DFT results

V2Pd (space group P4/nmm) by r2SCAN -> ρab (phonon-limited, 300 K) 19.39 micro-ohm cm, phonon contribution to the c-axis resistivity at 300 K 68.19 micro-ohm cm, total EPC strength λ 0.581, electronic mean free path ℓ at 300 K 4.684 nm
yttrium palladium borocarbide (YPd2B2C) (space group I4/mmm) by PBEsol -> ρab (phonon-limited, 300 K) 55.48 micro-ohm cm, phonon contribution to the c-axis resistivity at 300 K 50.20 micro-ohm cm, total EPC strength λ 1.671, electronic mean free path ℓ at 300 K 2.691 nm
BaNiSn3 (space group I4mm) by r2SCAN -> ρab (phonon-limited, 300 K) 18.85 micro-ohm cm, phonon contribution to the c-axis resistivity at 300 K 26.90 micro-ohm cm, total EPC strength λ 0.329, electronic mean free path ℓ at 300 K 10.17 nm
MoAl (space group P4/nmm) by r2SCAN -> ρab (phonon-limited, 300 K) 11.87 micro-ohm cm, phonon contribution to the c-axis resistivity at 300 K 27.54 micro-ohm cm, total EPC strength λ 0.305, electronic mean free path ℓ at 300 K 9.501 nm
Nb5Ta2 (space group R-3m) by r2SCAN -> ρab (phonon-limited, 300 K) 23.09 micro-ohm cm, phonon contribution to the c-axis resistivity at 300 K 24.36 micro-ohm cm, total EPC strength λ 1.331, electronic mean free path ℓ at 300 K 2.361 nm
D019 WIr3 by PBEsol -> ρab (phonon-limited, 300 K) 17.58 micro-ohm cm, phonon contribution to the c-axis resistivity at 300 K 14.18 micro-ohm cm, total EPC strength λ 0.364, electronic mean free path ℓ at 300 K 7.280 nm
D019 AlZr3 by PBEsol -> ρab (phonon-limited, 300 K) 72.91 micro-ohm cm, phonon contribution to the c-axis resistivity at 300 K 36.34 micro-ohm cm, total EPC strength λ 0.521, electronic mean free path ℓ at 300 K 6.956 nm [experiment: AlZr3 (Pm-3m): resistivity = 93 μΩ cm (293 K)]
IrCu (space group I4_1/amd), in the IrRh lattice by PBEsol -> ρab (phonon-limited, 300 K) 23.83 micro-ohm cm, phonon contribution to the c-axis resistivity at 300 K 31.68 micro-ohm cm, total EPC strength λ 0.421, electronic mean free path ℓ at 300 K 3.951 nm
WTiRh6 (space group P-6m2) by r2SCAN -> ρab (phonon-limited, 300 K) 14.13 micro-ohm cm, phonon contribution to the c-axis resistivity at 300 K 13.22 micro-ohm cm, total EPC strength λ 0.316, electronic mean free path ℓ at 300 K 8.476 nm
RuCoNi2Si8 (space group P4/mmm) by r2SCAN -> ρab (phonon-limited, 300 K) 18.39 micro-ohm cm, phonon contribution to the c-axis resistivity at 300 K 21.09 micro-ohm cm, total EPC strength λ 0.423, electronic mean free path ℓ at 300 K 9.565 nm
YGa2Ge2 (space group P-3m1), in the YAl2Ge2 lattice by PBEsol -> ρab (phonon-limited, 300 K) 26.29 micro-ohm cm, phonon contribution to the c-axis resistivity at 300 K 56.81 micro-ohm cm, total EPC strength λ 0.585, electronic mean free path ℓ at 300 K 5.996 nm
SrAu2Cd (space group R-3m) by r2SCAN -> ρab (phonon-limited, 300 K) 9.481 micro-ohm cm, phonon contribution to the c-axis resistivity at 300 K 32.76 micro-ohm cm, total EPC strength λ 0.380, electronic mean free path ℓ at 300 K 11.65 nm